DFT results

CrMoC2 in P4/mmm | DFT-r2SCAN | B_0 298 GPa
rhombohedral CsGeCl3 in R3m, on the lattice of CsGeBr3 | PET-OMAD-S (machine-learned potential) | B_0 5 GPa